[r2SCAN+rVV10] amorphous silicon oxycarbide with 9% C and no H (modelled as Si42C10O64), one H2O molecule, at one cell's bottleneck, centred 2.4 Å from the nearest atom of the undisturbed glass, closest contact H to O 1.98 Å, at the transition state (remark: the glass is a bond-switching model; for the intact gas, which may also react with the glass; the gas only turns or shifts at the saddle; the top is approximate, as no saddle converged): ω_harm of the guest (highest mode, fixed host) = 3890 cm⁻¹, harmonic vibrational frequency of the guest's 2nd highest mode with the glass atoms frozen = 3790 cm⁻¹, harmonic vibrational frequency of the guest's 3rd highest mode with the glass atoms frozen = 1590 cm⁻¹, harmonic vibrational frequency of the guest's 4th highest mode with the glass atoms frozen = 450 cm⁻¹, harmonic vibrational frequency of the guest's 5th highest mode with the glass atoms frozen = 360 cm⁻¹, harmonic vibrational frequency of the guest's 6th highest mode with the glass atoms frozen = 230 cm⁻¹
[rev-vdW-DF2] reaction Al(MeCp)I2* → AlI2* + (MeCp)* on Al/Sc-terminated Al3Sc(111): breaking Al-C bond distance at the TS = 2.21 angstrom, imaginary frequency of the transition state (magnitude, rigid slab) = 32 cm⁻¹, net Bader charge of the adsorbate at the transition state = -0.91 e, ZPVE correction to the forward barrier height = -0.01 eV
[DFT (r2SCAN)] TiN(001)/monoclinic HfO2(010)/TiN(001) capacitor with excess oxygen (7.5 atoms/nm²), N atom (bonded to 4 Ti at 1.91 to 2.18 Å; 0.3 Å into the electrode from the electrode's outer plane) in a stack (remark: one small model of the interface): ground-state QTAIM charge of N = -1.53 e
[rev-vdW-DF2] RuO4* → RuO3* + O* on Ru(10-15) (remark: it probably has a faster way to split): breaking Ru-O bond distance at the TS = 2.46 angstrom, imaginary frequency of the transition state (magnitude, rigid slab) = 170 cm⁻¹, net Bader charge of the adsorbate at the transition state = -2.25 e, ZPVE correction to the forward barrier height = -0.02 eV
[DFT (r2SCAN)] H interstitial in amorphous In-Ga-Zn-O (In:Ga:Zn = 2:1:2), q = -1, H–Zn = 1.54 and 1.94 Å, nearest O at 2.48 Å from H (remark: a learned potential made the glass; this method's wavenumbers just missed their lab check): ω_max of H (harmonic) = 1864 cm⁻¹, QTAIM charge of H = -0.41 e
[r2SCAN+rVV10] one Ga atom on free-standing pristine monolayer 1H-MoTe2, at the transition state for passing through: E_def(sheet) = 3.14 eV
[B2GP-PLYP-D3(BJ)//ωB97X-D3(BJ)] vapor-phase GaH2(OH2) splitting into neutral GaH2 and H2O fragments (remark: not checked against measurements): bond dissociation energy at 0 K = 0.37 eV
[RPBE on rescaled PBEsol geometries] AlNi in Pm-3m, (430) slab, unreconstructed vicinal with (110) terraces, next-to-lowest-energy edge termination in PBEsol with chemical potentials halfway between their limits, least coordinated site 8-coordinate Ni, 0.5 Al missing per repeat compared with bulk and terraces (remark: not checked against measurements): γ_surf (chemical potentials midway between the pure elements' limits) = 1.70 J m⁻²